Simulation summary

Q: What does r2SCAN meta-GGA give for an H atom (neighbours Ga at 1.63 Å (which has 3 O), Zn at 1.88 Å (3 O); nearest O at 2.71 and 2.74 Å) at an O vacancy holding two H (charge 0; as two H on metals; the missing O was bonded to 2 Ga and 1 Zn; nearest metals Zn at 1.8 Å, Ga at 2.0 Å, Ga at 2.2 Å, In at 3.6 Å and Zn at 3.7 Å) in amorphous InGaZnO$_4$ generated with a cooling rate of 270 K/ps (remark: such values missed their lab check, which had only other elements; a learned potential made the glass; includes a lasting rearrangement of the glass)?
A: The quadrupole coupling C_Q of ²H is 0.068 MHz and the field-gradient asymmetry η is 0.32.